Simulation summary

## nitrogen-incorporated SiO2 on Si(001), Si dangling bond (backed by three Si, a model of the Pb1 centre) with added H near the interface, Si side of interface 2, d = 0.6 Å
HISS results
remark: one site in one model; a lower structure may be missing; the same calculation in HSE06 missed its lab check
ΔE_rxn for passivation (ref. molecular H2, E_F at Si midgap, neg. = exothermic): -1.30 eV